DFT results

We ran RPBE//rev-vdW-DF2 on the reaction MoCp(CO)2(NO)* + O* → Mo(CO)2(NO)* + cyclo[CH(O)CHCHCHCH]* on Mo(110) (remark: the path may rise further; only an estimate, as no saddle converged) and found that its activation energy relative to the separately adsorbed reactants is 4.89 eV.
We ran RPBE//rev-vdW-DF2 on *CH$_2$C(C)CC(CH)CH$_2$ + *O → *CH$_2$C(C)CC(CH)CH + *OH on Ru(10$\bar{1}$5) and found that its activation energy relative to the separately adsorbed reactants is 1.88 eV.
We ran rev-vdW-DF2 on the reaction Ir(CH$_2$CHCHCH$_2$)* + O* → Ir* + CH$_2$CHCH(CH$_2$)O* on Ir(111) (remark: this method missed its lab check; the saddle is only one stage's, and another may be higher; a much lower path may exist; DFT didn't follow the whole path) and found that its activation energy relative to the separately adsorbed reactants is 1.93 eV.